{"compound": "trigonal LaGeI", "space_group": "P-3m1, #164", "system": "r2SCAN-relaxed structure", "method": "PBEsol + Boltzmann transport with a constant relaxation time", "remark": "the same calculation in r2SCAN missed its lab check on Hall coefficients for a constant mean free path; without dispersion, so weakly bound layers or chains may lie too far apart; so anisotropic that a polycrystal's value can lie far from the mean; numerically unsure, as it hardly conducts in one direction", "ordinary weak-field Hall coefficient at 295 K (negative if electron-like) (field along a) [×10⁻¹⁰ m³/C]": -3.27, "ordinary weak-field Hall coefficient at 295 K (negative if electron-like) (field along c) [×10⁻¹⁰ m³/C]": -2.84, "ordinary weak-field Hall coefficient at 295 K (negative if electron-like) (averaged over directions) [×10⁻¹⁰ m³/C]": -3.12}
{"compound": "CCHCHCCHO(ads) → CCHCHC(ads) + HCO(ads) on Ir(111)", "method": "non-spin-polarized r2SCAN+rVV10//rev-vdW-DF2", "remark": "the same calculation in rev-vdW-DF2 missed its lab check; these minima needn't be the lowest", "forward barrier from the local minimum just before the transition state [eV]": 0.592, "reverse barrier from the local minimum just after the transition state [eV]": 0.852}